Q: What does r2SCAN give for orthorhombic gadolinium aluminate?
A: The κ-weighted median phonon MFP (r2SCAN, BTE, 300 K) is 82.9 nm and the fractional four-phonon contribution to the inverse lifetime of heat-carrying phonons at 300 K from Boltzmann transport theory at the r2SCAN level is 4.7 %.

Task: estimate the r²SCAN+rVV10 result for MnNi6As (space group P4/mmm).
Answer: ρ_calc 9.02 g/cm3, ΔE vs. competing phases 28 meV per atom, atomization energy per atom 4.67 eV atom⁻¹ and N(E_F) 0.55 per eV per atom

Q: What does derived from AMSET without the carriers' screening of phonons (r²SCAN's bands fitted to HSE06's, with spin-orbit coupling), and from the phonons' Boltzmann equation (r²SCAN) give for BeIn2O4 (space group Pnma)?
A: The n-type zT_max at 900 K with κ_lat extrapolated from 300 K is 0.050.

Q: What does r²SCAN+rVV10 give for the (110) surface of CdZnTe2 (space group I-42d)?
A: The ionization energy is 5.48 eV.

Task: estimate the r2SCAN result for Pr2TiO5 (space group Pnma).
Answer: κ-weighted median phonon MFP (r2SCAN, BTE, 300 K) 41.3 nm and fractional four-phonon contribution to the inverse lifetime of heat-carrying phonons at 300 K from Boltzmann transport theory at the r2SCAN level 5.5 %

Task: estimate the r2SCAN result for SrPd5 (space group P6/mmm).
Answer: photon-energy span of the hyperbolic band 0.00 eV, chroma 3, lightness in CIE L*a*b* colour space 82, colour coordinate a* 1, b* (yellowness/blueness) 3 and minimum plasma frequency over polarization directions 4.36 eV

Task: estimate the HSE06 result for Cu2HgSnTe3Se (space group Cm).
Answer: theoretical energy gap 0.30 eV

Task: estimate the r2SCAN result for Ac3Zn8 (space group Immm).
Answer: ρ_calc 7.77 g/cm3, ΔE vs. competing phases 6 meV per atom, atomization energy per atom 2.36 eV atom⁻¹ and N(E_F) 0.84 per eV per atom

Task: estimate the r²SCAN+rVV10 result for Mg2SnSiP4 (space group I-4).
Answer: shear elastic modulus 33 GPa and Young modulus 85 GPa

Task: estimate the B3LYP, of the electrons alone, at long wavelengths result for GaAlP2 (space group P-4m2).
Answer: optical anisotropy Δn 0.006 and refractive index 2.842

Q: What does the bands' velocities (r²SCAN, with PBEsol's spin-orbit correction) give for LaTa2Ir2 (space group I4/mmm)?
A: The Drude plasma frequency from r2SCAN, SOC-corrected where applicable is 4.36 eV.

Task: estimate the Boltzmann equation in r²SCAN result for CaGa4O7 (space group C2/c).
Answer: coherence fraction κ_C/(κ_P + κ_C) at 300 K from r2SCAN BTE calculations 6.73 %, lattice thermal conductivity anisotropy ratio κ_max/κ_min at 300 K (BTE, r2SCAN) 1.58, r2SCAN phonon thermal conductivity κ_ph in the direction of poorest heat conduction at 300 K 6.06 W/m·K, mean phonon Γ/ω at 300 K (r2SCAN BTE) 1.32 % and average lattice thermal conductivity at 300 K from the Boltzmann transport equation with r2SCAN 7.23 W/m·K

Task: estimate the r2SCAN result for ZrTa2C3 (space group Immm).
Answer: mean atomic volume 11.7 Å^3/atom

Q: What does r2SCAN give for MnPtSb (space group F-43m)?
A: The absolute reflectance anisotropy between polarizations at 633 nm is 0 points, the imaginary part of the interband dielectric function averaged over 800–2500 nm is 12.3, the spectrally averaged (700–1350 nm) volume-normalised absorption of a small nanosphere in water is 15.8 μm² per μm³ and the spectrally averaged (400–700 nm) volume-normalised absorption of a small nanosphere in water is 11.2 μm² per μm³.

Q: What does r²SCAN, with independent particles give for cobalt rhodite (CoRh2O4) (space group Fd-3m) (gap: own, wavelength: 248, period: 100, width: 30, height: 150)?
A: The film n at 248 nm is 2.34 and the k (film, λ = 248 nm) is 0.84.

Task: estimate the PBEsol result for WC-type niobium nitride (space group P-6m2).
Answer: resistivity of a square wire of width 8 nm at 300 K 78.1 uOhm cm

Task: estimate the r²SCAN+rVV10 result for luzonite-type InGa3P4.
Answer: shear elastic modulus 49 GPa and Young modulus 124 GPa

Task: estimate the r²SCAN's bands fitted to HSE06's (with spin-orbit coupling) result for K2Sn2O3 (space group I213).
Answer: HSE06+SOC band gap of the bands used 1.64 eV

Q: What does r²SCAN+rVV10 give for Ho6ZnSe4 (space group Cmcm)?
A: The ρ_calc is 8.54 g/cm3, the ΔE vs. competing phases is 30 meV per atom and the N(E_F) is 0.65 per eV per atom.

Q: What does r2SCAN give for the PtPb2 (331) surface (space group Fm-3m)?
A: The specific surface energy is 0.49 J/m^2.

Q: What does r2SCAN give for La4GeSbTe2 (space group P2/m)?
A: The mean atomic volume is 33.9 Å^3/atom.

Task: estimate the G0W0 from r²SCAN result for ilmenite-type zinc metatitanate (start: r²SCAN).
Answer: lowest direct r2SCAN+G0W0 bandgap 5.14 eV and energy of the minimum direct gap above E_g in r²SCAN-based G₀W₀ 0.02 eV
When it is measured, the band gap is 3.06 eV.

Q: What does LDA give for V4AlSn (space group Cmmm)?
A: The ρ_calc is 6.81 g/cm3, the ΔE vs. competing phases is -25 meV per atom and the N(E_F) is 0.55 per eV per atom.

Task: estimate the Boltzmann equation in r²SCAN+rVV10 result for CaBi4O9 (space group P2/c).
Answer: coherence fraction κ_C/(κ_P + κ_C) at 300 K from r2SCAN BTE calculations 27.96 %, lattice thermal conductivity anisotropy ratio κ_max/κ_min at 300 K (BTE, r2SCAN) 1.33, r2SCAN BTE phonon thermal conductivity κ_ph in the direction of poorest heat conduction at 300 K 1.47 W/m·K, mean phonon Γ/ω at 300 K (r2SCAN BTE) 4.15 %, average lattice thermal conductivity at 300 K from the Boltzmann transport equation with r2SCAN 1.66 W/m·K and mean phonon thermal conductivity κ_ph at 300 K and 20 nm grain size calculated using r2SCAN with van der Waals corrections 1.11 W/m·K

Task: estimate the HSE06 result for MgIn2GeN4 (space group I-42m).
Answer: smallest HSE06 direct gap between the first and second conduction bands near the band edge (up to 5 eV) 2.55 eV

Q: What does r2SCAN give for GdSbTe3 (space group R3m)?
A: The bulk modulus is 23 GPa.

Q: What does HSE06 give for Ag2CuAsS4 (space group I-4)?
A: The theoretical minimum direct band gap is 1.55 eV, the bandgap calculated with spin–orbit coupling (SOC) is 1.53 eV, the ρ_calc is 4.69 g/cm3 and the ΔE vs. competing phases is 6 meV per atom.

Q: What does HSEsol give for ε-indium(III) sulfide?
A: The theoretical energy gap is 1.55 eV.
Experimentally, In2S3 (I41/amd) has a band gap of 2.1 eV.

Task: estimate the r2SCAN result for the type-I clathrate Ba4Si23 (210) surface.
Answer: specific surface energy 0.52 J/m^2

Q: What does r²SCAN+U give for Li4NiSb2O8 (space group P2_1/c)?
A: The shear elastic modulus is 22 GPa and the Young modulus is 57 GPa.

Q: What does HSE06 give for La6MoO12 (space group R-3) (temperature: 300)?
A: The κ_L,c (300 K, BTE, HSE06) is 2.69 W/m·K.

Q: What does r2SCAN give for the MnAlSi (110) surface (space group I4mm) (non-spin-polarized)?
A: The specific surface energy is 2.15 J/m^2.